formula & symmetry & case & method & result \\
\hline
HfTi2IrSi4 & Pm & +1.5% biaxial strain in the (001) plane & GGA-PBEsol & electronic density of states near the Fermi level (within about 0.2 eV) 0.495 states/eV per atom; elastic strain energy 4.646 meV/atom; avg. in-plane stress (+ = tension) 3.470 GPa \\
Cu$_2$SrN$_2$ & P2/m & (010) in-plane biaxial strain of +1.5%, no out-of-plane cell relaxation & r²SCAN+D3(BJ) & electronic density of states near the Fermi level (within about 0.2 eV) 0.616 states/eV per atom \\
RePBr & P$\bar{6}$m2 & - & DFT-LDA & electronic density of states near the Fermi level (within about 0.2 eV) 0.905 states/eV per atom \\
VBiSe$_4$ & Cmmm & same cell size and shape as BiNbSe$_4$ & revPBE & electronic density of states near the Fermi level (within about 0.2 eV) 0.741 states/eV per atom; electron spin polarization in an energy window around E$_F$ 49.68 %; maximum site-projected spin moment 1.084 μB \\